- tetragonal Ca3Mg2Ag intermetallic (P4/mmm), (110) surface, 7.9 Å thick: MGGAC DOS within ~0.2 eV of EF 0.675 states/eV per atom
- Mg2SeI2, Sb substituting for Se in a sheet, 1 in 7: r²SCAN total magnetic moment per cell 1 μB, largest atomic spin magnetic moment 0.290 μB
- hexagonal ZrAgCu intermetallic (P-6m2): r²SCAN+SOC DOS within ~0.4 eV of EF 0.624 states/eV per atom
- orthorhombic yttrium orthoaluminate (Pnma), Hg_Al, 1 of 8 replaced: LDA theoretical largest energy gap near the Fermi level 3.699 eV, theoretical E_LUMO − E_HOMO 0.315 eV
- rhombohedral H3OBr (R3m), 2D slab, 1 layer thick: rVV10 (remark: doubtful) valence band maximum below the vacuum level 7.73 eV
- tetragonal MoRu2Ni2 intermetallic (I4mm), Pb_Mo, 1 of 5 replaced: r²SCAN energy of substitution 1.78 eV
- cubic Ti2NbIn intermetallic (Fm-3m), (110) surface, 4.6 Å thick: r²SCAN work function φ 4.28 eV
- orthorhombic lead monoxide (P2_12_12_1): DD-RSH-CAM theoretical largest energy gap near the Fermi level 3.101 eV, theoretical E_LUMO − E_HOMO 3.101 eV; vs experiment: PbO (α-PbO litharge, tetragonal, P4/nmm): band gap 1.92 eV
- tetragonal YFePd6 intermetallic (P4/mmm), La_Y, 1 of 4 replaced: r²SCAN DOS within ~0.4 eV of EF 0.618 states/eV per atom, spin polarization P close to the Fermi level -19.52 %, total magnetic moment per cell 17.77 μB, largest atomic spin magnetic moment 3.658 μB
- rhombohedral InSnBr3 (indium tin bromide) (R-3): MACE-MPA-0 (machine-learned potential) elastic stiffness c44 4.92 GPa, isotropic Poisson ratio (VRH) 0.382, longitudinal wave speed cL in a polycrystal 1.833 km/s, polycrystalline transverse sound velocity 0.801 km/s, θD from elastic constants 77.82 K
- TiNi3Al4 (I4/mmm), (100) surface, 3.9 Å film: HSE net magnetic moment μ 0.26 Bohr magnetons per atom
- cubic Zr3Au2Al intermetallic (Fd-3m), Sc_Zr, 1 of 12 replaced: SevenNet-0 (machine-learned potential) energy of substitution -0.33 eV
- tetragonal MgAu2Bi intermetallic (P4/mmm): r²SCAN DOS within ~0.2 eV of EF 0.305 states/eV per atom, Fermi-surface average of vF 9.435 10⁵ m/s
- tetragonal In5Ga2Sb7 (indium gallium antimonide) (I-4m2), Si_Sb (site 3 of 4), 1 of 14 replaced: LDA energy of substitution 1.01 eV
- hexagonal Sc2TeSe (P-6m2), (11-20) surface, 9.7 Å thick: HSE (remark: doubtful: it includes the strain energy of another functional's geometry) specific surface energy 0.77 J m-2
- tetragonal YCuSb2 (yttrium copper antimonide) (P4/nmm), (100) surface, 10.6 Å thick: TASK DOS within ~0.2 eV of EF 0.329 states/eV per atom
- orthorhombic WCoPt intermetallic (Imm2): r²SCAN DOS within ~0.4 eV of EF 0.803 states/eV per atom
- CoSn2, (100) film, about 13 Å thick: GGA-PBEsol DOS within ~0.2 eV of EF 0.695 states/eV per atom
- monoclinic Ge5Si (P2_1), N_Ge (site 2 of 5), 1 of 20 replaced: HSE theoretical largest energy gap near the Fermi level 0.513 eV, theoretical E_LUMO − E_HOMO 0.000 eV
- tetragonal TiNi8 intermetallic (I4/mmm), (100) surface, 7.4 Å thick: HSE work function φ 4.31 eV
- orthorhombic Pd3Ge (palladium germanide) (Pnma), (010) surface, 7.8 Å thick: HISS theoretical band gap Eg 0.00 eV
- Li3PS3O (Cm): r²SCAN harmonic average of the effective mass of holes over crystal directions 1.289 m_0
- monoclinic AgHg2InSeS3 (Cm): GGA-PBEsol heat of formation -0.30 eV/atom
- tetragonal Ni3AgAl2 intermetallic (P4/mmm): GGA-PBEsol DOS within ~0.4 eV of EF 0.479 states/eV per atom, Hill-averaged shear modulus GH 64.34 GPa, Young's modulus E in the Hill approximation 171.0 GPa, elastic stiffness c11 213.0 GPa, elastic stiffness c12 137.7 GPa, elastic stiffness c13 150.2 GPa